Calculated properties

* FeCoPdNi (Pmmm): PBEsol volume 11.8 Å³/atom
* B4N3P (Pmm2), +3.6% [010] uniaxial strain: GFN1-xTB (tight binding) strain-induced change in total energy 15.97 meV atom⁻¹, longitudinal stress in uniaxial tension (+) or compression (−) 18.88 GPa
* Au3Ag5 (Pm), -1% [100] uniaxial strain: PBEsol largest Au–ligand distance in the first coordination shell 2.905 angstrom, average transverse strain 0.414 %
* NaMn7O7F (P3m1), -0.8% [0001] uniaxial strain: PBEsol (remark: not the ground state) total magnetic moment per atom 2.19 Bohr magnetons per atom
* Ni2AgSn (Fm-3m): r2SCAN DOS(EF) 0.528 states/eV per atom, average band velocity magnitude at EF 6.663 10⁵ m/s, modulus of rigidity (Hill average) 35.55 GPa, E_Hill 98.91 GPa, second-order elastic constant C11 164.6 GPa, second-order elastic constant C12 144.6 GPa
* M'-yttrium orthotantalate (P2/c), -2% [010] uniaxial strain: PET-OMat-S (machine-learned potential) strain-induced change in total energy 1.780 meV atom⁻¹, longitudinal stress in uniaxial tension (+) or compression (−) -2.403 GPa
* AlCu (R-3m): LAK calculated E_gap 0.00 eV [measured: AlCu (body-centered orthorhombic): band gap 0 eV (metallic, no gap)]
* InGaO3 (R32): HSE06@PBE calculated E_gap 2.90 eV [measured: InGaO3 (β-Ga2O3 type, C2/m): band gap 3.3 eV (approximate)]
* Ge3SeTe2 (C2/m), at p = 1 GPa: PBEsol volume 23.8 Å³/atom
* ordered HgS0.5Te0.5 (P63mc): HSE06 calculated E_gap 0.00 eV
* Cd (elemental cadmium) (R-3m): PBEsol (remark: doubtful) average band velocity magnitude at EF 14.16 10⁵ m/s
* Ti8CN3 (C222): LDA density of states N(E) averaged over approximately EF ± 0.4 eV 0.513 states/eV per atom